Calculated properties

orthorhombic HfO<sub>2</sub> [No. 29], V<sub>O</sub>-Zr<sub>Hf</sub> complex, charge -1, spin 1/2, on the O site with 4 Hf at a mean 2.18 Å, about C1 symmetry, nucleus: Hf with 6 O at 2.04 to 2.22 Å, 3.36 Å from the atom with the most spin by r2SCAN on HSE06 geometries (remark: the electron may be partly the host's own) -> net unpaired spin inside the atomic Voronoi polyhedron 0.124 electrons
amorphous In-Ga-Zn oxide (In:Ga:Zn = 1:3:2), Zn atom (bonded to 5 O; 3.82 Å from the defect) at an O vacancy holding one H (charge -1; as H on metal; the missing O was bonded to 2 Ga and 1 Zn; nearest metals Ga at 1.5 Å, Ga at 1.6 Å, Zn at 2.0 Å, Ga at 3.5 Å and Zn at 3.5 Å) by HSE06 on r2SCAN geometries (remark: such values missed their lab check; a learned potential made the glass; metals trap two of the electrons, and in HSE06 such forms are almost never as stable as charge +1) -> C_Q (e²qQ/h) of ⁶⁷Zn -20.1 MHz
MoI<sub>4</sub> on NH/Mo(110) at a precoverage of 10.7 NH/nm², 1.12 nm² of surface per periodic cell by optB88-vdW//rev-vdW-DF2 (remark: the same calculation in rev-vdW-DF2 missed its lab check on clean surfaces; the layer rearranges into a higher form than its reference, and a lower one may exist) -> adsorption energy (negative values indicate binding) -2.72 eV
amorphous InGaZnO_x (In/Ga/Zn molar ratio 1/2/1), In atom (bonded to 6 O at 2.07 to 2.50 Å), pristine, quenched model 6 by r2SCAN (remark: such values missed their lab check, which had only other elements; a learned potential made the glass) -> QCC C_Q for In-115 382 MHz, quadrupole asymmetry parameter η 0.64